We ran LDA on a neutral Pd antisite on the Zn site (Pd_Zn) in Ca2Pd3Zn (R-3m) (24-atom cell) and found that its DOS near EF (about ±0.4 eV) is 0.366 states/eV per atom.
We ran r2SCAN on Mn3AlTe6 (P1) and found that its DOS near EF (about ±0.4 eV) is 0.438 states/eV per atom, its spin polarization near EF is 40.71 % and its highest spin moment of any atom is 3.913 μ_B.
We ran PBEsol on Ni substituting for Zn (Ni_Zn) in Y4Au3Zn (P4/mmm) (1 in 4) and found that its DOS near EF (about ±0.4 eV) is 0.694 states/eV per atom.
When the La2NiAgZn (010) surface (P2_1/m) (4.5 Å film) is calculated with HSE06 (remark: doubtful: it includes the strain energy of another functional's geometry), the surface energy is 0.95 J/m².
When In substituting for Al (In_Al) in Pd2CuAl4 (P4/mmm) (1 in 16) is calculated with r2SCAN, the a is 4.240 Å, the lattice constant c is 5.982 Å, the mean dopant–neighbour distance over the 12 closest atoms is 2.864 Å and the volume change per atom is 1.705 %.
When neutral interstitial Si (Si_i) in SnGeSi4N8 (I-4) (56-atom cell) is calculated with HSE06, the theoretical maximum gap around the Fermi energy is 1.915 eV and the theoretical occupied-unoccupied gap is 1.915 eV.
When La2Mn3RhP4 (P-4m2) is calculated with PBEsol, the DOS near EF (about ±0.4 eV) is 0.740 states/eV per atom.
We ran r2SCAN on a neutral Si antisite on the Zn site (Si_Zn) (4-fold site) in Ba3Zn4Si4 (Immm) (33-atom cell, from the pure elements) and found that its formation energy E_f is 0.65 eV.
We ran N12-SX on a neutral Ag antisite on the In site (Ag_In) in Ag4InBi (F-43m) (24-atom cell) and found that its theoretical occupied-unoccupied gap is 0.000 eV.
When N substituting for S (N_S) in a sheet of GeS (6.25% N) is calculated with r2SCAN, the vertical distance between the top and bottom atoms is 1.488 Å, the mean dopant–neighbour distance over the 3 closest atoms is 1.954 Å and the relative variation of the area per atom is -1.631 %.
When a neutral Mo vacancy in HfMoSi4 (P4/mmm) (24-atom cell, from the pure elements) is calculated with PET-OMat-S (machine-learned potential), the formation energy E_f is 4.00 eV.
We ran PBEsol on Os4SiGe3 (R3) and found that its mean atomic volume is 14.3 Å3/atom.